* Sr2CdP2 [P3m1]: r²SCAN formation energy from the elements -0.99 eV/atom